crystal; symmetry; case; theory; remark; result
Ta3Ni5Sb5; C2; -; r2SCAN; -; "theoretical density 9.46 g/cm^3; E_hull (compound itself excluded from the hull) -60 meV per atom; atomisation energy per atom 4.92 eV per atom"
BaZnO2; P3121; -; HSE06; -; calculated electronic band gap 3.98 eV
O₉Sn₂Ti₄; P321; -; r2SCAN; -; "modulus of elasticity in shear 30 GPa; modulus of elasticity 69 GPa"
AuHf3N2; Cmcm; -; r2SCAN; -; "theoretical density 14.83 g/cm^3; atomisation energy per atom 6.81 eV per atom; total density of states (TDOS) at EF 0.37 per eV per atom"
Be20PoS19; I-4; (101) surface; r2SCAN; may be polar; surface energy 0.97 J/m^2
In₇Pd₁₆Zr₆; Fm3̄m; (100) surface; r2SCAN; -; surface energy 1.33 J/m^2
AlCuF₆; R3̄; -; HSE06; -; calculated electronic band gap 3.87 eV
Tl2HgCdInTa3O14; C2/c; -; PBEsol; -; "theoretical density 9.33 g/cm^3; E_hull (compound itself excluded from the hull) 20 meV per atom"
CoZn2; P-3m1; -; r2SCAN; -; "theoretical density 8.23 g/cm^3; E_hull (compound itself excluded from the hull) 116 meV per atom; atomisation energy per atom 2.51 eV per atom; total density of states (TDOS) at EF 0.52 per eV per atom"
CoNiPt; P2/m; -; r2SCAN; -; net magnetic moment μ 1.06 Bohr magnetons per atom
O₅₆Ti₉V₁₅; R3; -; r²SCAN+U; -; enthalpy of formation -2.61 eV per atom
Mo₂O₄Zn; Pbcm; -; r²SCAN+U; -; volume per atom 12.3 A^3/atom
Ba₃Mo₃O₂₀Re₂Tl₂; I4₁/a; -; r2SCAN; -; calculated electronic band gap 3.06 eV
Ge₃ScZr₂; Cmcm; -; r2SCAN; -; "theoretical density 6.54 g/cm^3; E_hull (compound itself excluded from the hull) 5 meV per atom; atomisation energy per atom 5.38 eV per atom; total density of states (TDOS) at EF 0.36 per eV per atom"
HfSSe; F4̄3m; -; r²SCAN+rVV10; -; "theoretical density 6.65 g/cm^3; E_hull (compound itself excluded from the hull) 14 meV per atom; atomisation energy per atom 5.82 eV per atom"
RaTe; Fm3̄m; (100) surface; band alignment in G0W0 (on r²SCAN's bands); -; "quasiparticle ionisation energy (IE) from G_0W_0 5.59 eV; one-shot GW electron affinity at the most stable facet 2.31 eV"
CuRbS₂SeZr; Cmcm; -; HSE06; -; "calculated smallest direct band-gap energy Eg,dir 1.20 eV; calculated fundamental gap including spin–orbit effects 1.18 eV; theoretical density 4.38 g/cm^3; E_hull (compound itself excluded from the hull) 11 meV per atom"
Al₂Ca₃O₁₂SiSn₂; I4₁22; spin-paired calculation; r2SCAN; -; volume per atom 11.8 A^3/atom
AgSe₂Tm; P4̄2₁m; -; HSE06; without spin-orbit coupling; "p-type Fermi surface complexity factor calculated with the HSE06 hybrid functional 1.0; hole mass mh along the lowest-mass direction with the HSE06 hybrid functional 0.50 m_e; HSE06 hole effective mass along the heaviest direction 0.53 m_e; minimum same-k energy spacing between the topmost valence band and the next near the valence band maximum in HSE06 0.44 eV; assured hole complexity factor calculated with the HSE06 hybrid functional 1.0; assured m*_DOS,h (HSE06) 0.50 m_e"
Li3Cu3Zn2Al6SeS13; P1; -; r2SCAN; -; enthalpy of formation -1.14 eV per atom
Cs₂MgSe₂; Ibam; (010) surface; r²SCAN+rVV10; -; ionization energy 3.46 eV
NiOV₃; Cmcm; (150) surface, spin-paired calculation; r2SCAN; perhaps lowered by a distortion; surface energy 1.87 J/m^2
Ba2Ti6O13; C2/m; -; r²SCAN+U+rVV10; -; enthalpy of formation -3.35 eV per atom
Be₃Pt; I4/mmm; -; r2SCAN; -; "modulus of elasticity in shear 86 GPa; modulus of elasticity 222 GPa"